Calculated properties

Crystal; Symmetry; Case; Functional; Remark; Formation energy E_f [eV]
Zn7CdS6Te2; Cm, No. 8; neutral Li in an interstitial position (Li_i), 32-atom cell, chemical potentials of the pure elements; DFT-LDA; doubtful: it includes the strain energy of another functional's geometry; 0.1
lead palladium oxide; Imma, No. 74; neutral Pb monovacancy (V_Pb), 32-atom cell, chemical potentials of the pure elements; DFT-LDA; doubtful: it includes the strain energy of another functional's geometry; 3.7
Al3Pd5; P63/mcm, No. 193; neutral Xe in an interstitial position (Xe_i), aluminum-rich, 32 atoms/cell; DFT (r2SCAN); -; 7.0
GaAlPAs; P3m1; neutral Al-on-P antisite, 36-atom cell, from the pure elements; PBEsol+D3(BJ); doubtful: it includes the strain energy of another functional's geometry; 3.9
Fe8MoHf3; Cm, No. 8; neutral Hf monovacancy (V_Hf) (next to 12 Fe, 1 Hf and 3 Mo), 36-atom cell, chemical potentials of the pure elements; DFT (r2SCAN); doubtful; 4.4
Y6As2SbBi3; P-1, No. 2; neutral Y monovacancy (V_Y) (next to 3 As and 3 Bi), 36-atom cell, chemical potentials of the pure elements; DFT-LDA; doubtful: it includes the strain energy of another functional's geometry; 4.8
Fr2AsOF5; I4mm, No. 107; neutral Fr monovacancy (V_Fr), 36-atom cell, chemical potentials of the pure elements; DFT (PBEsol); -; 5.0
Ti3IrRhIn3; P-6; neutral Ti vacancy, 24-atom cell, from the pure elements; DFT (r2SCAN); -; 2.6
MgCd3Sn2O8; Pm; neutral Cd-on-Mg antisite, 56-atom cell, from the pure elements; DFT (PBEsol); -; 3.1
Nb3Ti5C4; Cm, No. 8; neutral C monovacancy (V_C) (site 3 of 3), 24-atom cell, chemical potentials of the pure elements; DFT (r2SCAN); -; 2.8
Ti2CrTa3C6; C2/m; neutral Ta vacancy (site 1 of 2), 24-atom cell, from the pure elements; DFT (r2SCAN); doubtful: it includes the strain energy of another functional's geometry; 6.0
Pd12Hf3Mg; P4/mmm, No. 123; neutral Mg on the Hf site (Mg_Hf) (site 2 of 2), 32-atom cell, chemical potentials of the pure elements; OFR2; doubtful: it includes the strain energy of another functional's geometry; 2.0
MnFe3Co; I4mm; neutral Fe vacancy (next to 4 Co and 4 Fe), 25-atom cell, from the pure elements; DFT-LDA; doubtful: it includes the strain energy of another functional's geometry; 2.1
La3FeGa3Ge2; P31m; neutral Ga-on-Ge antisite, 27-atom cell, from the pure elements; DFT (r2SCAN); doubtful: the cells may be in different spin or electronic states, so their differences needn't come from the stated change; 0.6
Al9Fe2Ba; P6/mmm, No. 191; neutral Al on the Fe site (Al_Fe), 24-atom cell, chemical potentials of the pure elements; r²SCAN-L; doubtful: it includes the strain energy of another functional's geometry; 2.0
CoSrSi; P4/nmm, No. 129; neutral Si on the Co site (Si_Co), 24-atom cell, chemical potentials of the pure elements; DFT-LDA; doubtful: it includes the strain energy of another functional's geometry; 1.0